DFT results

| compound | symmetry | case | method | remark | result | expt. |
|---|---|---|---|---|---|---|
| YGe3 | Cmcm | ε_biax = +2% in the (100) plane | DFT-HSE06 | - | density of states within about 0.2 eV of the Fermi energy 0.300 states/eV per atom; E_strain 7.063 meV atom⁻¹; mean biaxial stress (tension positive) 2.698 GPa | - |
| L12 VPd3 | - | +3% [001] uniaxial strain | WC | - | density of states within about 0.2 eV of the Fermi energy 1.223 states/eV per atom; spin polarization near EF 86.75 %; largest single-site spin moment (m_max) 1.338 Bohr magnetons | - |
| TcAgF6 | R-3 | - | SCAN+rVV10 | doubtful: the average over energy may be far from the value at the Fermi level itself, and can even change the other way | density of states within about 0.2 eV of the Fermi energy 1.696 states/eV per atom | - |
| NbMoWSSe5 | Cm | +2.4% biaxial strain in the (001) plane | GFN1-xTB (tight binding) | doubtful: the average over energy may be far from the value at the Fermi level itself, and can even change the other way | density of states within about 0.2 eV of the Fermi energy 0.659 states/eV per atom | - |
| Sc2IrCoGa4 | Amm2 | -1% biaxial strain in the (001) plane | DFT-PBEsol | - | density of states within about 0.2 eV of the Fermi energy 0.703 states/eV per atom; E_strain 2.415 meV atom⁻¹; mean biaxial stress (tension positive) -2.225 GPa | - |
| Hf3SSe3Te2 | Cm | -0.75% [010] uniaxial strain | DFT (LDA) | - | density of states within about 0.2 eV of the Fermi energy 0.115 states/eV per atom | - |
| Co7Al | Fm-3m | - | v2-sregTM | - | density of states within about 0.2 eV of the Fermi energy 0.676 states/eV per atom; spin polarization near EF -40.10 %; largest single-site spin moment (m_max) 1.650 Bohr magnetons | - |
| PtNi2In4 | R-3m | +3% uniaxial strain along [0001], other dimensions held | DFT-PBEsol | - | density of states within about 0.2 eV of the Fermi energy 0.546 states/eV per atom; E_strain 5.984 meV atom⁻¹; axial stress under uniaxial loading (tensile positive) 3.310 GPa | - |
| BaMgCu5P2 | P4/mmm | lattice fixed to that of BaMgNi5P2 | optPBE-vdW | doubtful | density of states within about 0.2 eV of the Fermi energy 0.240 states/eV per atom | - |
| PuSbTe | P4/nmm | - | PBEsol+SOC | - | density of states within about 0.2 eV of the Fermi energy 2.155 states/eV per atom; largest single-site spin moment (m_max) 4.642 Bohr magnetons; largest single-atom μ_orb (magnitude) 2.467 Bohr magnetons | - |
| Ba3BiAs4 | Immm | +1.5% uniaxial strain along [001] | optB88-vdW | doubtful | density of states within about 0.2 eV of the Fermi energy 0.372 states/eV per atom | - |
| FeCo3Ge | Cmcm | - | DFT-PBEsol | - | density of states within about 0.2 eV of the Fermi energy 0.711 states/eV per atom; spin polarization near EF -32.90 %; G_VRH 89.66 GPa; polycrystalline Young's modulus (Hill) 236.8 GPa; largest single-site spin moment (m_max) 2.691 Bohr magnetons; Poisson's ratio νH in the Hill approximation 0.320 | - |
| kotulskite (PdTe) | P63/mmc | - | DFT (LDA) | - | density of states within about 0.2 eV of the Fermi energy 0.495 states/eV per atom; average vF 5.972 10⁵ m/s | - |
| InAl2N2As | P3m1 | lattice fixed to that of InAl2N2P | MS1 | - | density of states within about 0.2 eV of the Fermi energy 0.090 states/eV per atom | - |
| rutile VO2 | P42/mnm | - | PBEsol+SOC | - | density of states within about 0.2 eV of the Fermi energy 0.514 states/eV per atom; largest single-site spin moment (m_max) 1.031 Bohr magnetons; largest single-atom μ_orb (magnitude) 0.023 Bohr magnetons | - |
| Nb3Zr3VBi2 | P-62m | - | r²SCAN+SOC | - | density of states within about 0.2 eV of the Fermi energy 0.998 states/eV per atom | - |
| Ru4Pd4Ni | I4/mmm | +2% [001] uniaxial strain | r²SCAN+rVV10 | - | density of states within about 0.2 eV of the Fermi energy 1.448 states/eV per atom | - |
| Mn3Ni5 | Cmmm | - | DFT-PBEsol | - | density of states within about 0.2 eV of the Fermi energy 0.848 states/eV per atom; spin polarization near EF 18.23 %; largest single-site spin moment (m_max) 3.287 Bohr magnetons | - |
| InAl3N3As | Cm | lattice fixed to that of InAl3N3P | WC | - | density of states within about 0.2 eV of the Fermi energy 0.138 states/eV per atom | - |
| MnNiSeS | Pmm2 | +2% [010] uniaxial strain | DFT-HSE06 | - | density of states within about 0.2 eV of the Fermi energy 0.243 states/eV per atom; average vF 6.952 10⁵ m/s | - |
| Co2IrNi3Ga2 | P-4m2 | +1.5% biaxial (001) strain at constant perpendicular cell length | r²SCAN+rVV10 | - | density of states within about 0.2 eV of the Fermi energy 0.610 states/eV per atom; spin polarization near EF -50.70 %; largest single-site spin moment (m_max) 1.826 Bohr magnetons | - |
| ScGe2GaTe5 | P3m1 | - | r²SCAN+rVV10 | - | density of states within about 0.2 eV of the Fermi energy 0.320 states/eV per atom | - |
| Cr4Mo | R-3m | lattice fixed to that of V4Mo | DFT-PBEsol | - | density of states within about 0.2 eV of the Fermi energy 0.802 states/eV per atom | - |
| Co3CuAl4 | P2/m | +3.6% [001] uniaxial strain | DFT-PBEsol | - | density of states within about 0.2 eV of the Fermi energy 0.560 states/eV per atom; E_strain 11.02 meV atom⁻¹; axial stress under uniaxial loading (tensile positive) 8.287 GPa | - |
| YFe2 | Fd-3m | - | vdW-DF2 | - | density of states within about 0.2 eV of the Fermi energy 1.132 states/eV per atom; spin polarization near EF -52.31 %; largest single-site spin moment (m_max) 2.157 Bohr magnetons | ordered moment = 1.77 μB (cubic, for Fe, from net magnetization and neutron Y moment) |
| MoMnGe | P-62m | - | WC | - | density of states within about 0.2 eV of the Fermi energy 0.663 states/eV per atom; spin polarization near EF 14.30 %; largest single-site spin moment (m_max) 1.475 Bohr magnetons | - |
| Nb2CoAl4 | Cm | - | DFT-PBEsol | - | density of states within about 0.2 eV of the Fermi energy 0.577 states/eV per atom; spin polarization near EF -5.46 %; largest single-site spin moment (m_max) 0.414 Bohr magnetons | - |
| VZn3 | P63/mmc | lattice fixed to that of VAu3 | DFT (LDA) | - | density of states within about 0.2 eV of the Fermi energy 1.026 states/eV per atom; largest single-site spin moment (m_max) 2.217 Bohr magnetons | - |
| NbTe | P63/mmc | ε_biax = -1% in the (11-20) plane | DFT-PBEsol | - | density of states within about 0.2 eV of the Fermi energy 0.469 states/eV per atom; average vF 4.124 10⁵ m/s; E_strain 3.135 meV atom⁻¹; mean biaxial stress (tension positive) -2.063 GPa | - |
| Sc5RuPd4 | P4/mmm | - | LDA (VWN) | - | density of states within about 0.2 eV of the Fermi energy 0.534 states/eV per atom | - |
| Sb2Al3PAs4 | Imm2 | - | LAK | - | density of states within about 0.2 eV of the Fermi energy 0.326 states/eV per atom | - |
| WSiC2 | P63mc | lattice fixed to that of TiSiC2 | SCAN | - | density of states within about 0.2 eV of the Fermi energy 0.512 states/eV per atom | - |